Computed values

HSE06-D3(BJ)//r2SCAN+rVV10 with a ωB97M-V cluster correction gives the reaction Si-O-H* + ZrCl4 → Si-O-ZrCl3* + HCl (next cycle's ligand exchange; following O-H* + SiCl4 → O-SiCl3* + HCl and then O-SiCl3* + H2O → O-SiCl2(OH)* + HCl and then O-SiCl2(OH)* + H2O → O-SiCl(OH)2* + HCl and then O-SiCl(OH)2* + H2O → O-Si(OH)3* + HCl; the grafted Si is bonded to one O of the surface) on (101)-oriented alpha-cristobalite SiO2 with a silanol number of 4.9 OH/nm2 (all single silanols) (lateral cell size 1.63 nm²) (remark: not checked against measurements) a reactant adsorption energy (negative if bound) of -1.66 eV, an energy of reaction ΔEr (reactants and products both separated) of -0.78 eV, an energy of reaction with all products still adsorbed, relative to the isolated reactants of -1.07 eV and an energy of desorption of the volatile reaction product of 0.29 eV.
r2SCAN+rVV10 gives the ligand transfer F* + SiBr4 → Br* + SiFBr3, which hands Br to a top Zr atom (originally bonded to 6 F) on β-ZrF4(-111) slab (A = 1.80 nm² per surface cell) (remark: not checked against measurements) an adsorption energy before reaction (negative if bound) of -0.51 eV, a reaction energy at infinite separation of both reactants and products of -0.28 eV, an energy of the adsorbed products relative to the separated reactants, before desorption of -0.84 eV and an energy to desorb the gaseous product of 0.55 eV.